Formula  Space group  System  Method  Remark  Result
rhombohedral GaInPAs  R3m  (11-20) surface plane, slab thickness = 4.1 Å  GGA-PBE  -  ionization potential 5.4 eV
AlZr2N MAX phase  -  Hf replacing Zr, 25% Hf doping  WC  -  density of states within about 0.4 eV of the Fermi level 0.366 states/eV per atom
WMo2S3Se3  Cm  -  PBE+D3(BJ)  doubtful  mean electron effective mass 0.59 electron masses
La2C2IBr  -  neutral La vacancy (5-fold site) in a sheet, simulation box of 24 atoms  GGA-PBEsol  -  height between the outermost atoms 7.216 Å; mean outward shift of the defect site's first shell of neighbours 0.195 Å; largest shift of a host atom 0.300 Å
trigonal ordered Sn0.25Si0.5Ge0.25  P3m1  -  GGA-PBE  -  formation energy 0.1 eV per atom
hexagonal SnNi3  -  (0001) surface plane, slab thickness = 4.3 Å  SevenNet-l3i5 (machine-learned potential)  -  surface energy 1.2 J/m²
monoclinic ZnMg5O6  C2/m  (100) surface plane, slab thickness = 4.5 Å  PET-OMat-S+D3(BJ) (machine-learned potential)  -  surface energy 2.7 J/m²
hexagonal MoN  P63/mmc  Sn replacing Mo (site 1 of 2), 1/16 substitution  GGA-PBEsol  -  lattice constant a 2.847 Å; lattice constant c 11.35 Å; mean distance from the doped site to its 6 nearest neighbours 2.246 Å; change in volume per atom 1.668 %
SiS2  Pa-3  (001) surface, 8.5 Å film  HSE  doubtful: the cells may differ in a second way, such as a distortion that only some of them made, so their differences needn't come from the stated change  ionization potential 5.7 eV
Bi2Sb2Se3Te3  Cm  (010) surface, 4.2 Å film  PBE+D3  doubtful: it includes the strain energy of another functional's geometry  surface energy 0.3 J/m²
trigonal Sn3Ge5Si4  P3m1  -  r²SCAN  -  lattice constant a 4.098 Å; lattice constant c 20.38 Å
GaMn  -  thin (110)-oriented layer, approx. thickness: 9 Å, orientation: {100} (parent cubic basis)  DFT-LDA  -  work function 4.7 eV
trigonal ordered Mg0.25Zn0.75O  P3m1  (11-20) surface plane, slab thickness = 8.2 Å  PBE+D3  doubtful: it includes the strain energy of another functional's geometry  surface energy 1.3 J/m²
zinc-blende GaSb  F-43m  neutral Sb vacancy, 32-atom cell, Sb-rich  DFT-LDA  doubtful: it includes the strain energy of another functional's geometry  formation energy 3.4 eV
rhombohedral InBGaAl2P5  R3m  -  GGA-PBEsol  -  formation energy -0.2 eV per atom
rhombohedral Nb2LiNaO6  R3  neutral Nb-on-Na antisite defect, 40-atom supercell, elemental reference states  GGA-PBEsol  -  formation energy 1.9 eV